Al [Fm-3m], free-standing 2.11 nm diameter [100] nanowire, 88 atoms per repeat by DFT (r2SCAN) -> average change in bond distances from the unrelaxed bulk cut to the optimized geometry -0.3 %, maximum transverse internuclear separation d_max in the wire 20.2 Å
WSi2 [I4/mmm], free-standing [100] nanowire (d = 1.65 nm), 51-atom W17Si34 repeat unit by DFT (r2SCAN) (remark: magnetic here, unlike the bulk, perhaps spuriously) -> average change in bond distances from the unrelaxed bulk cut to the optimized geometry -0.7 %, maximum transverse internuclear separation d_max in the wire 15.9 Å
IrAl [Pm-3m], free-standing [110] nanowire (d = 1.21 nm), 36-atom Al18Ir18 repeat unit by DFT (r2SCAN) (remark: magnetic here, unlike the bulk, perhaps spuriously) -> average change in bond distances from the unrelaxed bulk cut to the optimized geometry -1.2 %, maximum transverse internuclear separation d_max in the wire 10.9 Å
CoAl [Pm-3m], free-standing 0.78 nm diameter [100] nanowire, 12 atoms per repeat, as Al6Co6 by DFT (PBEsol) -> average change in bond distances from the unrelaxed bulk cut to the optimized geometry -1.2 %, maximum transverse internuclear separation d_max in the wire 6.9 Å
NbP [I41md], free-standing [110] nanowire (d = 0.42 nm), 4-atom Nb2P2 repeat unit by DFT (r2SCAN) (remark: the relaxation wasn't fully converged; magnetic here, unlike the bulk, perhaps spuriously) -> average change in bond distances from the unrelaxed bulk cut to the optimized geometry -4.7 %, maximum transverse internuclear separation d_max in the wire 2.9 Å
W [Im-3m], free-standing 0.61 nm diameter [111] nanowire, 5 atoms per repeat by DFT (r2SCAN) -> average change in bond distances from the unrelaxed bulk cut to the optimized geometry -4.6 %, maximum transverse internuclear separation d_max in the wire 4.7 Å
Ir [Fm-3m], free-standing [111] nanowire (d = 1.22 nm), 55 atoms in one repeat length by DFT (r2SCAN) -> average change in bond distances from the unrelaxed bulk cut to the optimized geometry -1.5 %, maximum transverse internuclear separation d_max in the wire 11.0 Å
TiN [Fm-3m], free-standing [111] nanowire (d = 0.63 nm), 24-atom Ti12N12 repeat unit by DFT (r2SCAN) (remark: magnetic here, unlike the bulk, perhaps spuriously) -> average change in bond distances from the unrelaxed bulk cut to the optimized geometry -4.6 %, maximum transverse internuclear separation d_max in the wire 4.9 Å
Ta [Im-3m], free-standing 1.32 nm diameter [100] nanowire, 25 atoms per repeat by DFT (r2SCAN) (remark: magnetic here, unlike the bulk, perhaps spuriously) -> average change in bond distances from the unrelaxed bulk cut to the optimized geometry -1.9 %, maximum transverse internuclear separation d_max in the wire 12.5 Å
Co [P63/mmc], free-standing [0001] nanowire (d = 0.45 nm), 6 atoms in one repeat length by DFT (PBEsol) -> average change in bond distances from the unrelaxed bulk cut to the optimized geometry -4.0 %, maximum transverse internuclear separation d_max in the wire 2.6 Å
RhAl [Pm-3m], free-standing [100] nanowire (d = 1.84 nm), 60-atom Al30Rh30 repeat unit by DFT (r2SCAN) -> average change in bond distances from the unrelaxed bulk cut to the optimized geometry -0.5 %, maximum transverse internuclear separation d_max in the wire 17.7 Å
IrSi [Pnma], free-standing [010] nanowire (d = 0.74 nm), 10-atom Ir5Si5 repeat unit by DFT (r2SCAN) (remark: magnetic here, unlike the bulk, perhaps spuriously) -> average change in bond distances from the unrelaxed bulk cut to the optimized geometry -2.3 %, maximum transverse internuclear separation d_max in the wire 6.6 Å
ZrN [Fm-3m], free-standing [111] nanowire (d = 0.44 nm), 10-atom Zr5N5 repeat unit by DFT (r2SCAN) (remark: magnetic here, unlike the bulk, perhaps spuriously) -> average change in bond distances from the unrelaxed bulk cut to the optimized geometry -10.3 %, maximum transverse internuclear separation d_max in the wire 3.4 Å
Cu [Fm-3m], free-standing [110] nanowire (d = 1.15 nm), 23 atoms in one repeat length by DFT (r2SCAN) -> average change in bond distances from the unrelaxed bulk cut to the optimized geometry -0.8 %, maximum transverse internuclear separation d_max in the wire 10.8 Å
TiSi2 [Fddd], free-standing [100] nanowire (d = 0.75 nm), a < b < c setting, 15 atoms per wire unit cell, composition Ti5Si10 by DFT (r2SCAN) (remark: partly reconstructed from the ideal cut) -> average change in bond distances from the unrelaxed bulk cut to the optimized geometry 1.9 %, maximum transverse internuclear separation d_max in the wire 6.6 Å
WC [P-6m2], free-standing 0.46 nm diameter [10-10] nanowire, 8 atoms per repeat, as W4C4 by DFT (r2SCAN) (remark: partly reconstructed from the ideal cut) -> average change in bond distances from the unrelaxed bulk cut to the optimized geometry -0.6 %, maximum transverse internuclear separation d_max in the wire 4.4 Å